Computed values

compound & symmetry & system & theory & remark & result & experiment \\
\hline
Al$_{2}$InN$_{3}$ & P3m1 & uniaxial [0001] strain of +3%, laterally clamped & r2SCAN & - & nearest-neighbor distance averaged over all atoms 1.947 Å; min. Al–1NN distance 1.887 Å; distance from aluminum to the furthest atom in its first coordination sphere 1.970 Å & - \\
HCoO$_{2}$ & Cmc2$_{1}$ & - & r2SCAN+rVV10 & - & E$_{form}$ -1.27 eV/atom & - \\
Hg3S2Se & Imm2 & - & r2SCAN & - & E$_{form}$ -0.23 eV/atom & - \\
alpha-Li$_{2}$O & - & under uniaxial strain of +1% in the [001] direction & HSE06 & - & calculated direct band gap 6.979 eV & - \\
AlCuCaBa & R3m & - & PET-OMat-S (machine-learned potential) & - & lowest Γ-point phonon frequency excluding acoustic modes (imaginary reported as negative) 59.74 cm⁻¹ & - \\
AuAgSr$_{2}$PSb & Cm & - & MS-B86bl & doubtful: it includes the strain energy of another functional's geometry & E$_{mix}$ (ref. Sr$_{2}$Ag$_{2}$PSb and Sr$_{2}$Au$_{2}$PSb, both P$\bar{6}$m2) 3.097 meV/atom & - \\
TaVPt2Al2 & P-4m2 & - & PBEsol & - & G$_{VRH}$ 73.02 GPa; Young's modulus (Voigt–Reuss–Hill average) 192.4 GPa; elastic stiffness coefficient c$_{11}$ 284.3 GPa; elastic stiffness coefficient c$_{12}$ 103.9 GPa; elastic stiffness coefficient c$_{13}$ 137.9 GPa; elastic stiffness coefficient c$_{33}$ 251.4 GPa & - \\
chalcopyrite GaAgTe$_{2}$ & - & - & PET-OMAD-S (machine-learned potential) & - & bulk modulus 46 GPa & bulk modulus 35.7 GPa (chalcopyrite) \\
AgAu5Zn2 & I4/mmm & - & r2SCAN & - & mass per unit volume 15.28 g/cm^3; nearest-neighbor distance averaged over all atoms 2.849 Å; lattice constant a 5.795 Å; lattice constant c 7.920 Å; average nearest-neighbor distance at the 12-coordinate Zn site 2.865 Å & - \\
La$_{2}$GeMoO$_{8}$ & I$\bar{4}$ & (001) in-plane biaxial strain of +0.8% & PBEsol & without LO-TO splitting & highest phonon wavenumber at q = 0 (without LO–TO splitting) 874 cm⁻¹ & - \\
Pt$_{2}$Mo$_{3}$Ta$_{3}$ & R32 & - & PBEsol & - & DOS near E$_{F}$ (about ±0.4 eV) 1.004 states/eV per atom; G$_{VRH}$ 108.7 GPa; Young's modulus (Voigt–Reuss–Hill average) 286.8 GPa; maximum phonon frequency at Γ (simulation cell) 270.7 cm⁻¹; Poisson's ratio (Voigt–Reuss–Hill average) 0.319; polycrystalline longitudinal elastic wave velocity v$_{l}$ 5.093 km s⁻¹ & - \\
InLi$_{2}$RbBr$_{4}$Cl$_{2}$ & P$\bar{1}$ & - & r2SCAN+D3(BJ)-ATM & - & maximum phonon frequency at Γ (simulation cell) 298.4 cm⁻¹; E$_{mix}$ (ref. RbLi$_{2}$InCl$_{6}$ and RbLi$_{2}$InBr$_{6}$, both R$\bar{3}$) -0.975 meV/atom & - \\
GaB$_{2}$N$_{3}$ & P3m1 & - & rMS-RPBEl & - & volume 7.7 Å3/atom & - \\
MgCaSeS & Amm2 & - & rSCAN & - & calculated band gap 3.19 eV & - \\
Cu$_{2}$Rb$_{2}$SSe & Amm2 & - & PBEsol & without LO-TO splitting & highest phonon wavenumber at q = 0 (without LO–TO splitting) 413 cm⁻¹ & - \\
Nb11Fe & Immm & - & WC & - & DOS near E$_{F}$ (about ±0.4 eV) 1.155 states/eV per atom & - \\
ZnVTi$_{2}$ & P4/mmm & - & r2SCAN & - & E$_{form}$ -0.10 eV/atom & - \\
PbSi$_{3}$Ge$_{4}$ & Pm & - & PBEsol & - & DOS near E$_{F}$ (about ±0.2 eV) 0.042 states/eV per atom & - \\
cubic TaKO$_{3}$ & - & (110) in-plane biaxial strain of -0.75% & PBEsol & - & E(ε) − E(0) 2.009 meV/atom; avg. in-plane stress (+ = tension) -3.146 GPa & - \\
Mo$_{3}$Se$_{2}$Te$_{4}$ & P3m1 & - & M05-2X & - & calculated band gap 2.47 eV & - \\
1T-TiTe2 & P-3m1 & +1.5% shear strain between [1-100] and [11-20] & r2SCAN+D3(BJ) & - & lowest Γ-point phonon frequency excluding acoustic modes (imaginary reported as negative) 103.5 cm⁻¹ & - \\
AlAg & I4$_{1}$/amd & with the lattice vectors of AgIn & HSE06 & - & calculated band gap 0.00 eV & - \\
PbGe$_{7}$ & I$\bar{4}$2m & - & GFN1-xTB (tight binding) & without LO-TO splitting & highest phonon wavenumber at q = 0 (without LO–TO splitting) 218 cm⁻¹ & - \\
InAlSc$_{2}$ & Fm$\bar{3}$m & - & MS0 & - & E$_{form}$ -0.46 eV/atom & - \\